DFT results

Calculations on As1 Br1 Cl6 (space group P-1, #2) with r2SCAN+rVV10 yield a net moment of 0.00 μB per atom.
With r²SCAN, we obtain for In2 P2 Sr1 (space group P63/mmc, #194) an energy of formation of -0.79 eV per atom.
With r²SCAN, we obtain for LuCdGa (space group P63mc) a volume of 21.2 Å³ per atom.
Calculations on As4 S7 (space group P1, #1) with r2SCAN+D4 yield a volume of 30.0 Å³ per atom.